Formula, Symmetry, Case, Functional, Remark, Work function φ [eV]
PtGaGe(110) slab, "F-43m, no. 216", film thickness 6.3 Å, GGA-PBEsol, -, 4.70
Hf2RuRh(110) slab, "P4/mmm, no. 123", film thickness 9.1 Å, GGA-PBEsol, -, 4.28
Pd8Au(100) slab, "I4/mmm, no. 139", film thickness 8.3 Å, WC, -, 4.67
MgTaRuIr(110) slab, "F-43m, no. 216", film thickness 15.4 Å, r²SCAN, -, 4.48
MgPdAu6(110) slab, "Fmmm, no. 69", film thickness 9.3 Å, r²SCAN, -, 4.93
Fe3Si4(010) slab, "C2/m, no. 12", film thickness 5.4 Å, MS1, doubtful, 4.47
Hf2ZnC(11-20) slab, "R-3m, no. 166", film thickness 4.9 Å, r²SCAN, -, 3.57
MnIr2Al4, R-3m, "(0001) surface, 6.7 Å film", r²SCAN, doubtful, 4.16